Calculated properties

Calculations on thermal atomic layer deposition of Mo5Si3 from MoI4, followed by Si2Cl6 and then H2, on the Si-terminated Mo5Si3(110) surface (doses: 10 Pa for 2 s then 100 Pa for 10 s then 100 Pa for 10 s, with 5 s purges) with a mean-field microkinetic model on rev-vdW-DF2 (worse than guessing on published processes) (remark: this model missed its lab check; growth from the precursor alone may be false; by-products leave only because the model's crowding weakens their binding; unlimited, CVD-like growth from an endless supply of gas, off the film's composition; the outcome rests on a by-product's vapour pressure, which is very unsure) yield a net Mo growth per cycle (400 °C) of 0.16 atoms/nm² and a net Si growth per cycle (400 °C) of 0.00 atoms/nm².
With a mean-field microkinetic model on optB88-vdW//rev-vdW-DF2 (worse than guessing on published processes), we obtain for thermal ALD of MoSi2 on Mo/Si-terminated tetragonal MoSi2(110) from Mo(PF3)6, then SiH2I2 (doses: 10 Pa for 2 s then 100 Pa for 10 s, with 5 s purges) (remark: this model missed its lab check; no growth of MoSi2; that may be false, as this functional puts deposition too far uphill) a net Mo growth per cycle (400 °C) of 0.00 atoms/nm² and a net Si growth per cycle (400 °C) of 0.00 atoms/nm².
Calculations on molybdenum deposition on the (111) face of molybdenum via thermal ALD half-cycles of Mo(N(CH3)2)4 and HCOOH (doses: 10 Pa for 2 s then 100 Pa for 10 s, with 5 s purges) with a mean-field microkinetic model on RPBE//rev-vdW-DF2 (worse than guessing on published processes) (remark: this model missed its lab check; the model has no sink for the precursor's carbon, so any that stays limits growth; saturation is unsure, as dense layers rebuild the surface; no growth of Mo, with solid Mo2C favoured; that may be false, as this functional puts deposition too far uphill) yield a net Mo growth per cycle (100 °C) of 0.041 atoms/nm², a net Mo growth per cycle (200 °C) of 0.11 atoms/nm² and a net Mo growth per cycle (300 °C) of 0.023 atoms/nm².
With a mean-field microkinetic model on RPBE//rev-vdW-DF2 (worse than guessing on published processes), we obtain for thermal ALD of Mo2N on Mo/N-terminated β-Mo2N(001) from MoCl4, then N2H4 (doses: 10 Pa for 2 s then 100 Pa for 10 s, with 5 s purges) (remark: this model missed its lab check; the model lacks some of a nitride's states, so a lack of growth may be false; saturation is unsure, as dense layers rebuild the surface; no growth of Mo2N; that may be false, as this functional puts deposition too far uphill) a net Mo growth per cycle (400 °C) of -0.0066 atoms/nm² and a net N growth per cycle (400 °C) of 0.00 atoms/nm².